Calculated properties

Tm4NiAl (311) surface in F-43m, spin polarization neglected
functional: r²SCAN
surface formation energy: 1.33 J m-2